{"compound": "a-InGaZnO4", "system": "O atom (bonded to 1 In and 3 Zn; 3.63 Å from the defect) at interstitial H (charge +1; as a hydroxyl; nearest metals Ga at 2.4 Å, Ga at 2.5 Å, In at 2.5 Å, In at 2.6 Å and Zn at 3.3 Å)", "method": "LAK on r2SCAN geometries", "remark": "such values missed their lab check; a learned potential made the glass", "¹⁷O quadrupole coupling constant (C_Q) [MHz]": 1.81}